Simulation summary

LDA predicts that ZrTiAs2Te2 (Imm2) (remark: doubtful: it includes the strain energy of another functional's geometry) has a ΔEf of -0.87 eV per atom.